Calculated properties

Q: What does MACE-MPA-0 (machine-learned potential) give for NaLaPb2O6 (space group P4/mmm)?
A: The E_f is -1.69 eV per atom.

Task: estimate the rev-vdW-DF2 result for WMoS2Se2 (space group P-6m2).
Answer: E_f -0.78 eV per atom

Q: What does MS-PBEl give for ScNbMnFe (space group P42/mmc) (remark: doubtful)?
A: The E_f is -0.02 eV per atom.

Task: estimate the rVV10 result for Te2BiAsCl2 (space group Cm).
Answer: E_f -0.56 eV per atom

Task: estimate the DFT-PBEsol result for MgHg7S4Se4 (space group P3m1).
Answer: E_f -0.32 eV per atom

Task: estimate the DFT-r2SCAN result for Ba3SiI2 (space group Immm).
Answer: E_f -1.40 eV per atom

Task: estimate the RPA@r²SCAN result for WRhNiAg (space group P4mm) (remark: doubtful: it includes the strain energy of another functional's geometry).
Answer: E_f 0.30 eV per atom

Task: estimate the DFT-PBEsol result for Ru2Co3PtAl2 (space group Pmmm) (remark: doubtful: it relaxed to a cell whose proportions differ from the given one's by over 8%).
Answer: E_f -0.22 eV per atom